First-principles data

first intermediate in the aqueous cleavage of the Ge-O bond of Ge(OH)F2-OSiH3 (a cluster model of SiGe's oxide) by HF with H3O⁺, 3 further explicit waters, etchant at 1 mol/L, its parts already together, associative path; at this point: adduct
functional: B3LYP-D4/C-PCM
d(Ge–O) for the bond to the leaving group: 1.789 Å

intermediate state in Ge-O bond cleavage by OH⁻(aq) in GeO2 represented by the cluster Ge(OH)3-OGe(OH)3, 6 further explicit waters, etchant at 1 mol/L, associative path; at this point: adduct
functional: B3LYP-D4/C-PCM
d(Ge–O) for the bond to the leaving group: 1.835 Å